DFT results

LAK on r2SCAN geometries run on amorphous 2:1:2 indium-gallium-zinc oxide, In atom (bonded to 6 O; 3.55 Å from the defect) at interstitial H (charge -1; as H on metal; nearest metals Zn at 1.6 Å, In at 1.9 Å, Ga at 3.4 Å, Zn at 3.5 Å and Zn at 3.5 Å) (remark: such values missed their lab check, which had only other elements; a learned potential made the glass; usually not the lowest form at this charge) finished: ¹¹⁵In NMR quadrupolar coupling parameter C_Q = -293 MHz
HSE06 on r2SCAN geometries run on amorphous indium zinc oxide with an atomic In:Zn ratio of 2:1, In atom (neighbours O at 2.10, 2.20, 2.25, 2.27 and 2.42 Å; H at 1.80 Å; nearest metal In at 3.02 Å; 1.8 Å from the defect) at interstitial H (charge -1; as H on metal; nearest metals In at 1.8 Å, In at 1.9 Å, Zn at 2.9 Å, In at 3.0 Å and In at 3.2 Å) (remark: such values missed their lab check, which had only other elements; a learned potential made the glass; usually not the lowest form at this charge) finished: ¹¹⁵In NMR quadrupolar coupling parameter C_Q = -301 MHz, electric-field-gradient (EFG) asymmetry η = 0.28
LAK on r2SCAN geometries run on amorphous indium zinc oxide with an atomic In:Zn ratio of 1:2, In atom (bonded to 6 O; 3.68 Å from the defect) at an O vacancy (charge 0; the missing O was bonded to 1 In and 3 Zn; nearest metals Zn at 1.6 Å, In at 1.6 Å, Zn at 2.2 Å, Zn at 2.8 Å and In at 3.3 Å) (remark: such values missed their lab check, which had only other elements; a learned potential made the glass; it may ionize in a larger cell) finished: ¹¹⁵In NMR quadrupolar coupling parameter C_Q = -100 MHz
LAK on r2SCAN geometries run on amorphous indium gallium oxide with an atomic In:Ga ratio of 1:2, In atom (bonded to 6 O; to 7 O without the defect; 2.32 Å from the defect) at an O vacancy (charge 0; the missing O was bonded to 3 In and 1 Ga; nearest metals In at 1.7 Å, Ga at 2.1 Å, In at 2.3 Å, In at 2.4 Å and Ga at 3.0 Å) (remark: such values missed their lab check, which had only other elements; a learned potential made the glass) finished: ¹¹⁵In NMR quadrupolar coupling parameter C_Q = 122 MHz
LAK on r2SCAN geometries run on amorphous indium gallium oxide with an atomic In:Ga ratio of 1:1, In atom (bonded to 5 O and 1 H; to 6 O without the defect; 1.99 Å from the defect) at an O vacancy holding one H (charge +1; as H on metal; the missing O was bonded to 3 In and 1 Ga; nearest metals In at 2.5 Å, In at 2.5 Å, In at 2.7 Å, Ga at 2.7 Å and In at 3.0 Å) (remark: such values missed their lab check, which had only other elements; a learned potential made the glass; includes a lasting rearrangement of the glass) finished: ¹¹⁵In NMR quadrupolar coupling parameter C_Q = -206 MHz
r2SCAN with semicore states run on amorphous indium zinc oxide with an atomic In:Zn ratio of 5:1, In atom (bonded to 6 O at 2.07 to 2.58 Å), defect-free, quenched sample 4 (remark: such values missed their lab check, which had only other elements; a learned potential made the glass) finished: ¹¹⁵In NMR quadrupolar coupling parameter C_Q = 164 MHz
r²SCAN run on amorphous indium gallium oxide with an atomic In:Ga ratio of 3:1, In atom (bonded to 6 O; 3.59 Å from the defect) at an O vacancy holding one H (charge -1; as H on metal; the missing O was bonded to 3 In and 1 Ga; nearest metals In at 2.1 Å, In at 2.2 Å, Ga at 2.5 Å, In at 2.7 Å and In at 3.6 Å) (remark: such values missed their lab check, which had only other elements; a learned potential made the glass; it may ionize in a larger cell; metals trap two of the electrons, and in HSE06 such forms are almost never as stable as charge +1) finished: ¹¹⁵In NMR quadrupolar coupling parameter C_Q = 185 MHz, electric-field-gradient (EFG) asymmetry η = 0.84
r2SCAN with semicore states run on amorphous 3:2:1 indium-gallium-zinc oxide, In atom (bonded to 5 O at 2.06 to 2.22 Å), defect-free, quenched sample 8 (remark: such values missed their lab check, which had only other elements; a learned potential made the glass) finished: ¹¹⁵In NMR quadrupolar coupling parameter C_Q = -181 MHz
HSE06 on r2SCAN geometries run on amorphous 3:1:1 indium-gallium-zinc oxide, In atom (bonded to 5 O; 3.72 Å from the defect) at interstitial H (charge -1; as H on metal; nearest metals In at 1.8 Å, In at 2.0 Å, Ga at 3.2 Å, Zn at 3.3 Å and Ga at 3.5 Å) (remark: such values missed their lab check, which had only other elements; a learned potential made the glass; usually not the lowest form at this charge) finished: ¹¹⁵In NMR quadrupolar coupling parameter C_Q = -246 MHz
r²SCAN run on amorphous In2O3, In atom (bonded to 6 O; 3.69 Å from the defect) at interstitial H (charge -1; as a hydroxyl; nearest metals In at 2.7 Å, In at 2.8 Å, In at 2.9 Å, In at 3.2 Å and In at 3.7 Å) (remark: such values missed their lab check, which had only other elements; a learned potential made the glass; metals trap two of the electrons, and in HSE06 such forms are almost never as stable as charge +1) finished: ¹¹⁵In NMR quadrupolar coupling parameter C_Q = -139 MHz, electric-field-gradient (EFG) asymmetry η = 0.74
HSE06 on r2SCAN geometries run on amorphous indium gallium oxide with an atomic In:Ga ratio of 2:1, In atom (neighbours O at 2.11, 2.16, 2.32, 2.33 and 2.38 Å; H at 1.85 Å; nearest metal In at 3.28 Å; 1.85 Å from the defect) at interstitial H (charge -1; as H on metal; nearest metals In at 1.8 Å, In at 2.0 Å, In at 2.1 Å, Ga at 3.2 Å and In at 3.5 Å) (remark: such values missed their lab check, which had only other elements; a learned potential made the glass; usually not the lowest form at this charge) finished: ¹¹⁵In NMR quadrupolar coupling parameter C_Q = -258 MHz, electric-field-gradient (EFG) asymmetry η = 0.74
r²SCAN run on amorphous In-Ga-Zn oxide (In:Ga:Zn = 10:1:1), In atom (bonded to 6 O; 3.25 Å from the defect) at interstitial H (charge -1; as a hydroxyl; nearest metals In at 2.4 Å, In at 2.5 Å, In at 2.7 Å, In at 2.9 Å and Ga at 3.2 Å) (remark: such values missed their lab check, which had only other elements; a learned potential made the glass; it may ionize in a larger cell; metals trap two of the electrons, and in HSE06 such forms are almost never as stable as charge +1; includes a lasting rearrangement of the glass) finished: ¹¹⁵In NMR quadrupolar coupling parameter C_Q = 180 MHz, electric-field-gradient (EFG) asymmetry η = 0.80
HSE06 on r2SCAN geometries run on amorphous 1:1:4 indium-gallium-zinc oxide, In atom (bonded to 5 O; to 6 O without the defect; 2.41 Å from the defect) at an O vacancy (charge 0; the missing O was bonded to 1 In and 3 Zn; nearest metals Zn at 1.5 Å, Zn at 1.6 Å, Zn at 1.6 Å, In at 2.4 Å and Zn at 3.6 Å) (remark: such values missed their lab check, which had only other elements; a learned potential made the glass) finished: ¹¹⁵In NMR quadrupolar coupling parameter C_Q = -231 MHz
r²SCAN run on amorphous 1:4:1 indium-gallium-zinc oxide, In atom (bonded to 5 O; 3.63 Å from the defect) at interstitial H (charge +1; as a hydroxyl; nearest metals Ga at 2.3 Å, In at 2.8 Å, Ga at 3.0 Å, Zn at 3.1 Å and Ga at 3.2 Å) (remark: such values missed their lab check, which had only other elements; a learned potential made the glass; includes a lasting rearrangement of the glass) finished: ¹¹⁵In NMR quadrupolar coupling parameter C_Q = -101 MHz, electric-field-gradient (EFG) asymmetry η = 0.60
r²SCAN run on amorphous 5:1:3 indium-gallium-zinc oxide, In atom (bonded to 6 O; 3.39 Å from the defect) at an O vacancy (charge +2; the missing O was bonded to 2 In and 2 Zn; nearest metals In at 2.1 Å, Zn at 2.2 Å, In at 2.6 Å, Zn at 2.8 Å and In at 3.4 Å) (remark: such values missed their lab check, which had only other elements; a learned potential made the glass) finished: ¹¹⁵In NMR quadrupolar coupling parameter C_Q = -184 MHz, electric-field-gradient (EFG) asymmetry η = 0.72
r²SCAN run on amorphous In-Ga-Zn oxide (In:Ga:Zn = 1:3:2), In atom (bonded to 4 O and 1 H; to 5 O without the defect; 1.96 Å from the defect) at interstitial H (charge -1; as H on metal; nearest metals Zn at 1.8 Å, In at 2.0 Å, Zn at 2.0 Å, Ga at 3.1 Å and Zn at 3.6 Å) (remark: such values missed their lab check, which had only other elements; a learned potential made the glass; usually not the lowest form at this charge; includes a lasting rearrangement of the glass) finished: ¹¹⁵In NMR quadrupolar coupling parameter C_Q = 286 MHz, electric-field-gradient (EFG) asymmetry η = 0.88
LAK on r2SCAN geometries run on amorphous indium zinc oxide with an atomic In:Zn ratio of 1:1, In atom (bonded to 5 O at 2.10 to 2.22 Å) (the lower in coupling of 2 such), defect-free, quenched sample 7 (remark: such values missed their lab check, which had only other elements; a learned potential made the glass; the sign means little, as η is near 1) finished: ¹¹⁵In NMR quadrupolar coupling parameter C_Q = 180 MHz
LAK on r2SCAN geometries run on amorphous In-Ga-Zn oxide (In:Ga:Zn = 5:1:6), In atom (bonded to 5 O; 2.56 Å from the defect) at interstitial H (charge +1; as a hydroxyl; nearest metals In at 2.5 Å, In at 2.6 Å, In at 2.7 Å, Ga at 2.7 Å and Zn at 3.0 Å) (remark: such values missed their lab check, which had only other elements; a learned potential made the glass) finished: ¹¹⁵In NMR quadrupolar coupling parameter C_Q = 166 MHz
r2SCAN with semicore states run on amorphous In-Zn oxide (In:Zn = 1:3), In atom (bonded to 6 O at 2.10 to 2.30 Å), defect-free, quenched sample 5 (remark: such values missed their lab check, which had only other elements; a learned potential made the glass) finished: ¹¹⁵In NMR quadrupolar coupling parameter C_Q = 148 MHz
HSE06 on r2SCAN geometries run on amorphous 2:3:1 indium-gallium-zinc oxide, In atom (bonded to 6 O; 2.62 Å from the defect) at an O vacancy (charge 0; the missing O was bonded to 2 In, 1 Ga and 1 Zn; nearest metals Zn at 1.6 Å, Ga at 1.7 Å, In at 2.4 Å, In at 2.6 Å and In at 3.5 Å) (remark: such values missed their lab check, which had only other elements; a learned potential made the glass) finished: ¹¹⁵In NMR quadrupolar coupling parameter C_Q = 186 MHz
r²SCAN run on amorphous 2:1:1 indium-gallium-zinc oxide, In atom (bonded to 7 O; 3.93 Å from the defect) at an O vacancy (charge 0; the missing O was bonded to 3 In and 1 Zn; nearest metals In at 1.8 Å, Zn at 2.1 Å, In at 2.3 Å, In at 2.3 Å and Ga at 3.3 Å) (remark: such values missed their lab check, which had only other elements; a learned potential made the glass; the sign means little, as η is near 1) finished: ¹¹⁵In NMR quadrupolar coupling parameter C_Q = 243 MHz, electric-field-gradient (EFG) asymmetry η = 0.93